DFT results

## SrGa$_{2}$O$_{4}$ (strontium gallate) (I$\bar{4}$2d, #122), neutral O vacancy, supercell size: 28 atoms, reference: pure elements
r2SCAN+D3(BJ) results
formation energy: 4.80 eV

## Al$_{2}$Pd (Pnma, #62), Au substitutional on Pd, on 1 of 8 sublattice sites
optB88-vdW results
average DOS within approximately ±0.4 eV of the Fermi level: 0.240 states/eV per atom

## Al$_{5}$CoTa (P4/mmm, #123), Pd substitutional on Co, on 1 of 4 sublattice sites
r2SCAN+rVV10 results
substitutional energy: -0.24 eV

## ordered Sn$_{0.8}$Ge$_{0.2}$Te (I4, #79)
PET-OMat-S (machine-learned potential) results
mean atomic volume: 32.1 Å³ per atom

## ULiN$_{2}$ (I4$_{1}$/amd, #141), (001) face, 13.8 Å slab
DFT-PBEsol results
average DOS within approximately ±0.2 eV of the Fermi level: 0.950 states/eV per atom
spin polarization P close to the Fermi level: 96.85 %
maximum site-projected spin moment: 0.942 μB

## CoCu2Pd6 (Immm)
DFT-PBEsol results
average DOS within approximately ±0.4 eV of the Fermi level: 1.270 states/eV per atom
spin polarization P close to the Fermi level: -36.47 %
maximum site-projected spin moment: 2.073 μB
excess enthalpy over a mechanical mixture of I4/mmm CoPd$_{8}$ and I4/mmm CoCu$_{8}$: -26.93 meV atom⁻¹

## AgZn4 (Immm), (001) surface, 20.4 Å film
DFT-r2SCAN results
average DOS within approximately ±0.2 eV of the Fermi level: 0.325 states/eV per atom

## LaBiO4, (001) film, about 10 Å thick (on the ordered crystal's own axes), with Se for the outermost O
HISS results
valence band maximum below the vacuum level: 6.65 eV

## Au$_{15}$Pt (P$\bar{6}$m2, #187)
SevenNet-0 (machine-learned potential) results
shear modulus (VRH average): 11.77 GPa
E$_{Hill}$: 34.34 GPa
stiffness matrix element C11: 162.5 GPa
stiffness matrix element C12: 135.6 GPa
stiffness matrix element C13: 129.8 GPa
stiffness matrix element C33: 157.5 GPa

## MoCoPt14 (P4/mmm), neutral Co-on-Pt antisite (site 1 of 5), 32-atom cell
DFT-r2SCAN results
average DOS within approximately ±0.4 eV of the Fermi level: 0.958 states/eV per atom
spin polarization P close to the Fermi level: -4.90 %
net spin magnetic moment per cell: 10.65 μB
maximum site-projected spin moment: 2.375 μB

## ZnHg$_{2}$STe$_{2}$ (I$\bar{4}$m2, #119), (100) face, 8.7 Å slab
HSEsol results
calculated min. direct gap: 1.275 eV

## FePtCu2 (P4mm), (110) surface, 3.8 Å film
DFT-PBEsol results
average DOS within approximately ±0.2 eV of the Fermi level: 0.789 states/eV per atom
spin polarization P close to the Fermi level: -56.35 %
maximum site-projected spin moment: 3.068 μB

## Nb3W6TaMo2 (Immm)
DFT-HSE06 results
average DOS within approximately ±0.4 eV of the Fermi level: 0.403 states/eV per atom
excess enthalpy over a mechanical mixture of Immm NbW$_{2}$Mo and Immm NbW$_{2}$Ta: -5.956 meV atom⁻¹

## Ba2Sr2Bi2S (I4/mmm)
SOGGA results
mean atomic volume: 38.6 Å³ per atom

## Hf$_{6}$CN$_{2}$ (P$\bar{3}$1m, #162)
DFT (LDA) results
remark: doubtful: it includes the strain energy of another functional's geometry
formation energy per atom: -1.24 eV/atom

## PdRh$_{2}$ (I4/mmm, #139), (100) face, 5.4 Å slab
DFT-r2SCAN results
surface energy per unit area: 2.36 J/m2